Simulation summary

Crystal; Space group; Method; N(E) within ~0.4 eV of EF [states/eV per atom]
fluorite-type CoSi₂; #225; HSE03; 0.285